Calculated properties

With ωB97M-V/SMD//B3LYP-D4, we obtain for the aqueous cleavage of the Si-O bond of Si(NH2)(OH)2-OSiH3 (a cluster model of silicon oxynitride) by HF (3 further explicit waters, etchant at 1 mol/L, associative path) (remark: this method missed its lab check) an electronic energy of the third intermediate relative to the separated reactants (adduct) of -63.0 kJ/mol, an electronic energy of the fourth transition state relative to the separated reactants (Si-O breaks) of -56.3 kJ/mol and an electronic energy of the product complex relative to the separated reactants of -103.2 kJ/mol.

With r2SCAN+rVV10//rev-vdW-DF2, we obtain for Co adatom layer on Co/Si-terminated CoSi2(110) (slab area 1.21 × 10⁻¹⁴ cm² per cell) (remark: not checked against measurements; lies above a mixture of thinner and denser layers in rev-vdW-DF2; may include the slab's own magnetism) a mean formation energy per adsorbate (12.4 per nm², against Co(s)) of 0.16 eV.

Calculations on a Ga atom (bonded to 4 O at 1.82 to 1.85 Å) in amorphous multicomponent oxide with In, Ga and Zn cations in a mole ratio of 2:1:3 (sample 1, generated by quenching, no defect introduced) with LAK on r2SCAN geometries (remark: such values missed their lab check; a learned potential made the glass) yield a quadrupole coupling C_Q of ⁷¹Ga of 16.8 MHz.

With B3LYP-D4/C-PCM, we obtain for the first transition state in the aqueous cleavage of the Si-O bond of Si(OH)3-OB(OH)2 (a cluster model of borosilicate glass) by HF with H3O⁺ (3 further explicit waters, etchant at 1 mol/L, its parts already together, associative path; at this point: Si-F forms and 2 H transfers) a Si-O distance (bond to the leaving group) of 1.608 Å, a magnitude of the imaginary frequency of 258 cm-1, a Si-F distance (forming bond) of 2.229 Å and an angle between the forming bond and the bond to the leaving group of 85 degrees.

With r2SCAN+rVV10//rev-vdW-DF2, we obtain for the reaction 8 Mo(s) + (CH3)2NNH2(g) → 2 Mo2C(s) + 2 Mo2N(s) + 4 H2(g) (remark: not checked against measurements) an electronic reaction energy of -2.55 eV, a reaction free energy with each gas at 1 bar (200 °C) of -5.09 eV, a reaction free energy with each gas at 1 bar (300 °C) of -5.43 eV and a reaction free energy with each gas at 1 bar (400 °C) of -5.77 eV.

Calculations on an M-phase (P21/c) Hf0.5Zr0.5O2 (001) film with 6 layers of metal ions and vacuum on both sides (Hf/Zr/Hf/Zr plane sequence, 2 substitutional NH on O sites per side per 27 Å² cell) with one-shot HSE06 on r2SCAN+rVV10 orbitals and geometries (remark: not checked against measurements; sensitive to the arrangement of H; the k-mesh can miss a band edge) yield an electron affinity (from the bulk band edge, face with the higher vacuum level) of 1.45 eV and an electron affinity (from the bulk band edge, face with the lower vacuum level) of 1.04 eV.

Calculations on the reaction Mo(N(CH3)2)3(NH2)* → Mo(N(CH3)2)3(NH)* + H* on Mo/N-terminated β-Mo2N(001) with rev-vdW-DF2 (remark: this method puts whole depositions too far uphill) yield a reaction energy (each species adsorbed separately) of -0.44 eV.

With RPBE ΔSCF on r2SCAN+rVV10 geometries, we obtain for a C atom (bonded to 3 H and Ga; one of 3 alike) of intact adsorbed GaMe3 on TiN(111) slab capped by a complete O plane in place of the next N plane, with one O–H bond per three capping O atoms (adsorbed at an areal density of 1.08/nm²) (remark: its lab check passed, but had no case like this; an idealized termination; the hole is probably overscreened in this small cell) a core-level C 1s binding energy (from the Fermi level, calibrated to one measured line) of 284.12 eV.

Calculations on the band of the Si-O stretch of OH bonded to Si (mixed with the bend of OH bonded to Si; motion of the slab's own bonds; 5 modes per cell) at the reacting site before the step O-H* + Hf(OMe)4 → O-Hf(OMe)3* + MeOH on α-cristobalite SiO2(101) surface with 4.9 single silanol groups per nm² (computational cell 1.6 nm² in area) with rev-vdW-DF2 (remark: not checked against measurements) yield an infrared intensity (per cell, field normal to the surface) of 260 km/mol.

With DFT-HSE06, we obtain for the O-C pair (O_i–C_i) in 4H-SiC (global-minimum configuration found for each charge state) (remark: not checked against measurements) a transition level above the valence band top at a hydrostatic volume change of -1.5% (+2/+1) of 1.132 eV, a transition level above the valence band top at a hydrostatic volume change of +1.5% (+2/+1) of 1.109 eV, a transition level above the valence band top at -2% biaxial strain in the (001) plane (+2/+1) of 1.038 eV, a transition level above the valence band top at +2% biaxial strain in the (001) plane (+2/+1) of 1.035 eV, a transition level above the valence band top at -1% strain under uniaxial stress along [100] in the most favourable orientation (+2/+1) of 1.037 eV and a transition level above the valence band top at +1% strain under uniaxial stress along [100] in the most favourable orientation (+2/+1) of 1.079 eV.

With r2SCAN-D4//ωB97X-D3(BJ), we obtain for the gas-phase dissociative electron attachment e⁻ + SiCl3(NCO) → SiCl2(NCO)⁻ + Cl (remark: not checked against measurements) a thermochemical threshold energy at 0 K of 1.95 eV.

Calculations on a free-standing (110) film of 5 cation layers cut from zinc blende (F-43m) AlN (hkl relative to a 4.4 Å × 4.4 Å × 4.4 Å cell, unpassivated) with r2SCAN+rVV10 (remark: the same calculation in HSE06 missed its lab check; the k-mesh can miss a band edge) yield an ionisation energy (from the bulk band edge, mean of both faces) of 6.59 eV.

With DFT-r2SCAN, we obtain for near-interface oxygen vacancy in a-HfO2/a-InGaZn4O7 (0.6 Å into the amorphous InGaZn4O7 from interface 1, total charge +1, reaction: H in the O vacancy → the vacancy + H on a nearby anion) (remark: one path at one site in one model; only H's modes are counted; not checked against measurements) a zero-point correction to the forward barrier (with hydrogen) of -0.084 eV, a zero-point correction to the forward barrier (with deuterium) of -0.060 eV, a zero-point correction to the reverse barrier (with hydrogen) of -0.127 eV, a zero-point correction to the reverse barrier (with deuterium) of -0.090 eV, a zero-point correction to the reaction energy (with hydrogen) of 0.043 eV and a zero-point correction to the reaction energy (with deuterium) of 0.030 eV.

Calculations on the F interstitial (F_i) in anosovite-type Ta3N5 (with Δμ_F = -3.83 eV relative to the elemental phase) with r2SCAN with HSE06 band edges (remark: a lower state may be missing; the guest may have taken a host atom's site; not checked against measurements) yield a formation energy with Fermi level at valence band top (charge +3) of -1.00 eV, a formation energy with Fermi level at valence band top (charge +1) of 0.63 eV and a formation energy with Fermi level in mid gap of 1.76 eV.

With r2SCAN+rVV10, we obtain for CH2F2 on a (2×2)-O overlayer at fcc hollows on Ir(111), θ_O = 1/4 ML (0.98 intact molecules per nm²) a net Bader charge on the adsorbate of 0.00 e and a work function change on adsorption of -0.63 eV.

With HSE06 on r2SCAN geometries, we obtain for an O atom (bonded to 1 Ga and 2 Zn; 2.43 Å from the defect) at interstitial H (charge +1; as a hydroxyl; nearest metals Zn at 2.4 Å, In at 2.7 Å, Zn at 2.9 Å, Ga at 3.0 Å and Zn at 3.0 Å) in non-crystalline InGaZnO4 formed by cooling at 3 kelvin per picosecond (remark: such values missed their lab check; a learned potential made the glass; includes a lasting rearrangement of the glass) a quadrupole coupling C_Q of ¹⁷O of -5.13 MHz.

With r2SCAN with spin–orbit coupling + Boltzmann transport with a constant mean free path, we obtain for NiPdAs [#189] (r2SCAN-optimized geometry) (remark: the same calculation in r2SCAN missed its lab check) an apparent carrier density from the size of the mean Hall coefficient at 295 K of 14.7 ×10²² cm⁻³ and a Hall mobility at 295 K per nm of mean free path of 0.327 cm²/(V s).

Calculations on Cr interstitial within a freestanding 2H-WS2 monolayer with DFT-HSE06 yield a most stable charge with Fermi level in mid gap of 0.00 e, a highest stable charge of 1 e and a lowest stable charge of -1 e.

With DFT-r2SCAN, we obtain for wurtzite AlN with Y on 25% of the cation sites (stress-free, one quasi-random Al36Y12N48 cell) (remark: the same calculation in r2SCAN+rVV10 missed its lab check) an optical permittivity perpendicular to c of 4.94 and an optical permittivity along c of 5.03.

Calculations on a single Ag adatom on Mo(110) with transition-state theory on RPBE with r2SCAN+rVV10's prefactor (remark: the same calculation in r2SCAN+rVV10 missed its lab check on barriers; only a scale, as the barrier is under 3 kT) yield a rate per path of hopping in the easiest direction (400 °C) of 6.1e+10 s⁻¹.

Calculations on ZnCl2⁻ formation through loss of neutral PH3 in DEA to gaseous ZnCl2(PH3) with B2GP-PLYP-D3(BJ)//ωB97X-D3(BJ) (remark: not checked against measurements) yield a thermochemical threshold energy at 0 K of -0.64 eV.

Calculations on a Pt atom (bonded to 9 Pt at 2.69 to 2.83 Å; in the electrode's outer plane) in a stack of amorphous SiO2 MIM capacitor with Pt(111) electrodes with LAK ΔSCF on r2SCAN geometries (remark: atoms' shifts narrowly missed their lab check; one small model of the interface; the stack has a lower, rebuilt form) yield a core-level Pt 4f binding-energy shift (relative to the mean line inside the electrode) of -0.38 eV.

With RPBE, we obtain for RuAl (CsCl prototype), Σ5 (310)[001] symmetric tilt GB, Co on Al site (area per solute atom of 0.84 nm²) (remark: not checked against measurements) a segregation energy from a substitutional site in bulk RuAl (negative if bound) (most stable site) of -0.44 eV.

Calculations on gaseous TaF5(PH3) (name: pentafluoro(phosphine)tantalum) with ωB97M-V without VV10//ωB97X-D3(BJ) yield a dipole moment of 4.47 D.

Calculations on NbO⁺ formation from gas-phase NbOCl (e⁻ + NbOCl → NbO⁺ + Cl + 2e⁻) with ωB97M-V//ωB97X-D3(BJ) (remark: not checked against measurements) yield a thermochemical threshold energy at 0 K of 11.54 eV.

Calculations on the reaction Si-OH + H2 → Si-H + H2O of one molecule with one Si-OH bond in amorphous SiO2 with one OH group per six Si atoms (Si36O75H6 model) (at one 1.62 Å bond picked for a low transition state, with the attacked Si bonded to 4 O, and the leaving O to 1 H and 1 Si at an angle of 118° to the bond, with the molecule beside it, before it reacts) with r2SCAN+rVV10 (remark: the glass is a bond-switching model) yield a Bader charge of the attacked Si of 3.25 e, a Bader charge of the leaving O of -1.48 e, a Bader charge of the molecule's attacking H of 0.00 e and a Bader charge of the transferred H of 0.01 e.

Calculations on an O atom (bonded to 1 In, 1 Ga and 1 Zn at 1.81 to 2.12 Å) in amorphous multicomponent oxide with In, Ga and Zn cations in a mole ratio of 2:2:1 (sample 3, generated by quenching, no defect introduced) with LAK on r2SCAN geometries (remark: such values missed their lab check; a learned potential made the glass) yield a quadrupole coupling C_Q of ¹⁷O of 4.68 MHz.

With B2GP-PLYP-D3(BJ)//ωB97X-D3(BJ), we obtain for the gas-phase ion-pair formation e⁻ + ZrCl4(py) → ZrCl4⁻ + pyridine⁺ + e⁻ (py: pyridine) (remark: not checked against measurements) a thermochemical threshold energy at 0 K of 8.68 eV.

With BEEF-vdW on rev-vdW-DF2 geometries, we obtain for an ordered monolayer of the carboxylic acid C5H10O2 (R-COOH → RCOO* + ½ H2, R = butyl) on pristine (110) facet of Ta (5.21 molecules/nm², 2 per cell) (remark: not checked against measurements) a work function of the uncoated surface of 5.01 eV.

Calculations on V_O defect in the interface region of Al2O3 on Ge(001) (0.4 Å into the amorphous Al2O3 from interface 1, the upper (001) face of Ge against Al2O3, total charge 0, reaction: among the atoms of the O vacancy + H2, a step that breaks Ge-H, Ge-H and Al-O and forms Ge-H, Ge-H, Ge-O, O-Al, Al-O and Al-H) with r2SCAN + harmonic transition-state theory (remark: one path at one site in one model; a more direct path may be much lower; only H's modes are counted, with one too many at the saddle; no tunnelling; not checked against measurements) yield a kinetic isotope effect on the forward rate, hydrogen over deuterium (at 125 °C) of 1.8, a kinetic isotope effect on the forward rate, hydrogen over deuterium (at 400 °C) of 1.3, a kinetic isotope effect on the reverse rate, hydrogen over deuterium (at 125 °C) of 1.6 and a kinetic isotope effect on the reverse rate, hydrogen over deuterium (at 400 °C) of 1.2.

Calculations on a Cr atom occupying a Mo lattice site (Cr_Mo) in 2H-MoS2 with r2SCAN+rVV10 yield a Bader charge of the Cr atom (defect charge 0) of 1.20 e and a Bader charge of the Cr atom (defect charge -1) of 1.24 e.

Calculations on an N vacancy in a stack of amorphous SiO2 between TiN(001) electrodes with 1.7 more O per nm² (4.2 Å inside the electrode from interface 1, at a site bonded to 6 Ti, 8.6×10¹³ per cm²) with DFT-HSE06 (remark: one site in one model; only its sign was checked against measurements) yield a shift of the electron barrier (positive if the effective work function rises) of 0.00 eV.